Simulation summary

Compound, Symmetry, Case, Theory, Remark, Result
ferroelectric orthorhombic ZrO2, -, Cr replacing Zr (Cr_{Zr}), r2SCAN, -, "on-site magnetic moment of Cr in the 0 charge state, integrated over the PAW sphere 1.92 μ_B; on-site magnetic moment of Cr in the -1 charge state, integrated over the PAW sphere 2.65 μ_B; on-site magnetic moment of Cr in the -2 charge state, integrated over the PAW sphere 3.33 μ_B"
rhombohedral Pb2ZrTiO6, No. 160, interstitial Cr atom (Cr_{i}), r2SCAN, a lower state may be missing, "on-site magnetic moment of Cr in the +4 charge state, integrated over the PAW sphere 1.76 μ_B; on-site magnetic moment of Cr in the +3 charge state, integrated over the PAW sphere 2.57 μ_B; on-site magnetic moment of Cr in the +2 charge state, integrated over the PAW sphere 3.02 μ_B"
sinoite (Si2ON2), -, Cr replacing Si (Cr_{Si}), r2SCAN, -, "on-site magnetic moment of Cr in the -4 charge state, integrated over the PAW sphere 3.08 μ_B"
orthorhombic HfZrO4, No. 65, interstitial Cr atom (Cr_{i}), r2SCAN, a lower state may be missing, "on-site magnetic moment of Cr in the +4 charge state, integrated over the PAW sphere 1.80 μ_B; on-site magnetic moment of Cr in the +3 charge state, integrated over the PAW sphere 2.54 μ_B; on-site magnetic moment of Cr in the +2 charge state, integrated over the PAW sphere 1.90 μ_B"
ferroelectric LiNbO3, No. 161, Cr replacing Nb (Cr_{Nb}), r2SCAN, -, "on-site magnetic moment of Cr in the -2 charge state, integrated over the PAW sphere 2.57 μ_B"